First-principles data

compound & system & method & remark & mean static electronic polarizability [Å³] \\
\hline
gaseous W(iPr)Cl5 & name: pentachloro(isopropyl)tungsten & ωB97M-V without VV10//ωB97X-D3(BJ) & not checked against measurements & 24.3 \\
gaseous SiF2(OtBu) & name: (tert-butoxo)difluorosilicon & ωB97M-V without VV10//ωB97X-D3(BJ) & not checked against measurements & 11.9 \\
gaseous AlH3(OMe2) & name: (dimethyl ether)trihydridoaluminium & ωB97M-V without VV10//ωB97X-D3(BJ) & not checked against measurements & 9.59 \\
gaseous TiF2Cl & name: chlorodifluorotitanium & ωB97M-V without VV10//ωB97X-D3(BJ) & not checked against measurements & 6.83 \\
gaseous Cu(O2CH) & name: (formato)copper & ωB97M-V without VV10//ωB97X-D3(BJ) & not checked against measurements & 5.69 \\
gaseous AlCl(NH3) & name: amminechloroaluminium & ωB97M-V without VV10//ωB97X-D3(BJ) & not checked against measurements & 11.0 \\
gaseous ReF4 & name: rhenium tetrafluoride & ωB97M-V without VV10//ωB97X-D3(BJ) & not checked against measurements & 5.96 \\
gaseous SiF2(NEt2) & name: (diethylamido)difluorosilicon & ωB97M-V without VV10//ωB97X-D3(BJ) & not checked against measurements & 13.1 \\
gaseous InBr3(SMe2) & name: tribromo(dimethyl sulfide)indium & ωB97M-V without VV10//ωB97X-D3(BJ) & not checked against measurements & 22.1 \\
gaseous CuCp(NMe3) & name: (cyclopentadienyl)(trimethylamine)copper & ωB97M-V without VV10//ωB97X-D3(BJ) & not checked against measurements & 18.6 \\
gaseous SnCl(OEt) & name: chloro(ethoxo)tin & ωB97M-V without VV10//ωB97X-D3(BJ) & not checked against measurements & 12.5 \\
gaseous LaCl2(OiPr) & name: dichloro(isopropoxo)lanthanum & ωB97M-V without VV10//ωB97X-D3(BJ) & not checked against measurements & 17.2 \\